Formula  System  Method  Remark  I_IR per cell (E ⊥ surface) [km/mol]
(101) surface of α-cristobalite SiO2 with 4.9 Q³ silanols/nm²  band of the skeletal bend at CH bonded to two C and Zr (mixed with the bend of CH bonded to two C and Zr; skeletal bend at Zr bonded to five C, two N and O; the higher in wavenumber of 2 such; 2 modes per cell) at the reacting site after the step O-SiMe3* + ZrCp(NMe2)3 → O-Zr(C5H5)(NMe2)2* + SiMe3(NMe2) (earlier: SiMe3(NMe2) binds at O-H and loses NMe2 as HNMe2), supercell cross-section 1.6 nm²  r2SCAN+rVV10  not checked against measurements; the product may have lower forms  0.3